Simulation summary

- orthorhombic Co1 K1 Np2 S4 (space group Cmcm): r2SCAN 3p-projected electron count per K site in the occupied bands 6.0, occupied K 3p band center relative to the valence band maximum -14.51 eV, 3d-projected electron count per Co site in the occupied bands 7.7, occupied Co 3d band center relative to the valence band maximum -2.02 eV, 6d-projected electron count per Np site in the occupied bands 2.0, 5f-projected electron count per Np site in the occupied bands 4.2
- trigonal C$_6$H$_6$IN (space group P3$_2$): r²SCAN+rVV10 5p-projected electron count per I site in the occupied bands 4.9, occupied I 5p band center relative to the valence band maximum -2.40 eV
- monoclinic C$_{16}$H$_{13}$BN$_2$ (space group P2$_1$): r²SCAN+rVV10 2p-projected electron count per N site in the occupied bands 3.9, occupied N 2p band center relative to the valence band maximum -6.62 eV
- monoclinic Ge2 Ni1 Pt1 (space group P2$_1$/m): r2SCAN 4p-projected electron count per Ge site in the occupied bands 2.8, centroid of the occupied Ge 4p PDOS (E$_F$ = 0) -4.34 eV
- trigonal K1 Mn1 Np1 O6 (space group P312): r²SCAN+U 5f-projected electron count per Np site in the occupied bands 3.5, occupied Np 5f band center relative to the valence band maximum -2.17 eV, 2p-projected electron count per O site in the occupied bands 4.6, occupied O 2p band center relative to the valence band maximum -2.52 eV
- A15 Mo$_3$Si: r2SCAN 4d-projected electron count per Mo site in the occupied bands 5.3, centroid of the occupied Mo 4d PDOS (E$_F$ = 0) -3.17 eV, 3p-projected electron count per Si site in the occupied bands 2.8, centroid of the occupied Si 3p PDOS (E$_F$ = 0) -4.45 eV
- Ac2NSBr (space group C2/m): r²SCAN+rVV10 3p-projected electron count per S site in the occupied bands 4.5, occupied S 3p band center relative to the valence band maximum -2.18 eV, 4p-projected electron count per Br site in the occupied bands 5.2, occupied Br 4p band center relative to the valence band maximum -3.72 eV
- triclinic Br8 Cs1 H2 Pu1 (space group P$\bar{1}$): r²SCAN+rVV10 5p-projected electron count per Cs site in the occupied bands 6.0, occupied Cs 5p band center relative to the valence band maximum -6.50 eV, 6d-projected electron count per Pu site in the occupied bands 2.5, 5f-projected electron count per Pu site in the occupied bands 4.9, occupied Pu 5f band center relative to the valence band maximum -1.37 eV, 1s-projected electron count per H site in the occupied bands 0.5